* Li2FeS3 (C2/m, no. 12): GGA-PBEsol electronic density of states near the Fermi level (within about 0.4 eV) 0.538 states/eV per atom, spin polarisation near the Fermi level -67.98 %, max. atomic spin moment m_s 1.638 μB